| compound | symmetry | case | theory | remark | highest phonon wavenumber at q = 0 (without LO–TO splitting) [cm⁻¹] | experiment |
|---|---|---|---|---|---|---|
| Heusler FeCo2Ge | - | ε_[110] = +1.2%, uniaxial | DFT-HSE06 | without LO-TO splitting | 255 | - |
| rhombohedral Al7N3Sb4 | No. 146 | - | DFT-PBEsol | without LO-TO splitting | 594 | - |
| KTlI2 | R3m | +1.5% uniaxial strain along [11-20] | WC | without LO-TO splitting | 113 | - |
| cubic IrGa2 | No. 225 | - | DFT-PBEsol | without LO-TO splitting | 189 | - |
| orthorhombic Nb5Ag | No. 65 | - | MACE-MPA-0 (machine-learned potential) | without LO-TO splitting | 197 | - |
| tetragonal In2AsBi | No. 122 | - | GAM | without LO-TO splitting | 173 | - |
| Pd7Tl | I4/mmm | - | PET-OMAD-S (machine-learned potential) | without LO-TO splitting | 215 | - |
| orthorhombic B5N4As | No. 44 | - | DFT-r2SCAN | without LO-TO splitting | 1121 | - |
| tetragonal ZrMo2B2 | No. 139 | - | DFT-PBEsol | without LO-TO splitting | 764 | - |
| rhombohedral Sr3CaN2F2 | No. 166 | - | DFT-PBEsol | without LO-TO splitting | 469 | - |
| tetragonal Rh5Au | No. 123 | using the Pt5Au cell parameters | DFT-HSE06 | without LO-TO splitting | 194 | - |
| tetragonal Ca4GeS5 | No. 79 | - | DFT-PBEsol | without LO-TO splitting | 256 | - |
| rhombohedral CrAlCl6 | No. 148 | - | DFT-PBEsol | without LO-TO splitting | 331 | - |
| RbSbF6 | R-3 | - | DFT-r2SCAN | without LO-TO splitting | 642 | - |
| orthorhombic Cr4Pd | No. 69 | - | PET-OMat-S (machine-learned potential) | without LO-TO splitting | 301 | - |
| Ta2TiNb3 | R-3m | - | DFT-r2SCAN | without LO-TO splitting | 361 | - |
| hexagonal NaAlAsH | No. 186 | pressure: 12 GPa | DFT-PBEsol | without LO-TO splitting | 1770 | - |
| hexagonal NiO2 | No. 186 | under biaxial strain of +1.5% in the (0001) plane | optB86b-vdW+U | without LO-TO splitting | 650 | - |
| orthorhombic Ti2Nb | No. 63 | - | MACE-MPA-0 (machine-learned potential) | without LO-TO splitting | 215 | - |
| orthorhombic MgYZn4 | No. 71 | - | MACE-MPA-0 (machine-learned potential) | without LO-TO splitting | 211 | - |
| hexagonal diamond Sn | P63/mmc | -1.5% biaxial strain in the (0001) plane, other dimensions held | DFT-PBEsol | without LO-TO splitting | 197 | unstrained Sn (β-Sn, I41/amd): highest zone-centre phonon 132.5 cm⁻¹ (Γ5 mode, neutron scattering) |
| tetragonal MgSm2Y | No. 99 | - | DFT-PBEsol | without LO-TO splitting | 206 | - |
| monoclinic LiAgO2 | No. 15 | - | SevenNet-l3i5 (machine-learned potential) | without LO-TO splitting | 549 | - |
| stannite Ag2CdSnSe4 | - | - | DFT-PBEsol | without LO-TO splitting | 221 | - |